{"compound": "GeO6ScTa", "space_group": "P42nm", "method": "GAM", "remark": "doubtful: it includes the strain energy of another functional's geometry", "energy of formation [eV per atom]": -2.25}
{"compound": "NbTaW2", "space_group": "Fm-3m", "method": "PBEsol", "elastic constant C44 [GPa]": 67.41, "Poisson's ratio (Hill average)": 0.357, "longitudinal speed of sound in a polycrystal [km/s]": 4.747, "transverse speed of sound in a polycrystal [km/s]": 2.236, "elastic Debye temperature [K]": 294.3}
{"compound": "PtBiSb", "space_group": "P213", "system": "neutral Sb-on-Bi antisite, 24-atom cell", "method": "HSE06", "density of states within about 0.4 eV of the Fermi level [states/eV per atom]": 0.185}
{"compound": "Sr2AgZn", "space_group": "P4/mmm", "system": "neutral Zn vacancy, 32-atom cell, from the pure elements", "method": "r²SCAN", "defect formation energy [eV]": 0.48}
{"compound": "Cd6SSeTe4", "space_group": "P3m1", "system": "Sb substituting for Te (site 3 of 4), 1 in 12", "method": "r²SCAN", "remark": "doubtful: the moment doesn't fit the electron count, so bands are partly filled on this k-mesh", "net spin moment of the cell [μB]": 0.556, "largest spin moment on one atom [μB]": 0.130}
{"compound": "AsGa3InP3", "space_group": "Amm2", "system": "neutral arsenic vacancy, 32-atom supercell", "method": "r²SCAN", "net spin moment of the cell [μB]": 0.997, "largest spin moment on one atom [μB]": 0.101}
{"compound": "(100) Al4MgY surface", "space_group": "Immm", "system": "4.5 Å thick layer", "method": "PBEsol", "density of states within about 0.2 eV of the Fermi level [states/eV per atom]": 0.554}
{"compound": "Al4As3Ga2N3", "space_group": "P3m1", "method": "PBEsol", "density of states within about 0.4 eV of the Fermi level [states/eV per atom]": 0.113}
{"compound": "TaNbIn", "space_group": "I4mm", "system": "(100) surface, 8.7 Å film", "method": "N12", "remark": "doubtful: it includes the strain energy of another functional's geometry", "surface energy [J/m²]": 2.38}
{"compound": "CaNi4Sn6", "space_group": "I-42m", "method": "PBEsol", "density of states within about 0.4 eV of the Fermi level [states/eV per atom]": 0.537}
{"compound": "Mo13Nb3", "space_group": "Pm-3m", "system": "neutral molybdenum vacancy (site 1 of 4), molybdenum-rich, 32 atoms/cell", "method": "vdW-DF2", "remark": "doubtful: it includes the strain energy of another functional's geometry", "defect formation energy [eV]": 2.51}
{"compound": "CuLaZr", "space_group": "Cmcm", "method": "r2SCAN+SOC", "density of states within about 0.2 eV of the Fermi level [states/eV per atom]": 0.938}
{"compound": "(010) Bi3InS6 surface", "space_group": "P21/m", "system": "4.0 Å thick layer", "method": "HSEsol", "calculated band gap [eV]": 2.13}
{"compound": "Ca2Mg3Y", "space_group": "P4/mmm", "method": "r2SCAN+D3(BJ)", "volume [Å³ per atom]": 29.3}
{"compound": "(100) AlIn2Sc5 surface", "space_group": "I4/mmm", "system": "8.9 Å thick layer", "method": "HSE06", "work function [eV]": 3.51}
{"compound": "O4ScY", "space_group": "Cm", "system": "substitutional calcium on the yttrium site, 1/4 substitution", "method": "r²SCAN", "calculated widest gap near the Fermi level [eV]": 3.936, "calculated gap between filled and empty levels [eV]": 0.000}
{"compound": "PtNi3Si4", "space_group": "P21/m", "system": "(001) surface, 11.3 Å film", "method": "LDA", "remark": "doubtful: it includes the strain energy of another functional's geometry", "surface energy [J/m²]": 2.18}
{"compound": "(010) CsSSe2V surface", "space_group": "P-1", "system": "13.1 Å thick layer", "method": "r²SCAN", "ionization potential [eV]": 3.39}
{"compound": "Ru2Ta3W", "space_group": "P4/mmm", "method": "HSE06", "remark": "doubtful: it includes the strain energy of another functional's geometry", "energy of formation [eV per atom]": -0.43}
{"compound": "CdHg4Se3Te2", "space_group": "Imm2", "system": "(100) surface, 8.9 Å film", "method": "LDA", "ionization potential [eV]": 5.43}
{"compound": "Au7AgIn2Sn2", "space_group": "C2/m", "system": "Al substituting for Sn, 1 in 4", "method": "r2SCAN+SOC", "remark": "doubtful: it includes the strain energy of another functional's geometry", "substitution energy [eV]": 0.14}
{"compound": "GeNaO5Sb", "space_group": "C2/c", "system": "substitutional aluminum on the germanium site, 1/6 substitution", "method": "r2SCAN+D3(BJ)", "net spin moment of the cell [μB]": 1, "largest spin moment on one atom [μB]": 0.207}
{"compound": "NaCoF3", "space_group": "Pnma", "system": "(100) surface, 11.2 Å film", "method": "PBEsol", "remark": "not the ground state", "electron affinity [eV]": 4.74}
{"compound": "CuGa4Ni", "space_group": "Fmmm", "system": "substitutional lithium on the nickel site, 1/4 substitution", "method": "r²SCAN", "density of states within about 0.4 eV of the Fermi level [states/eV per atom]": 0.383}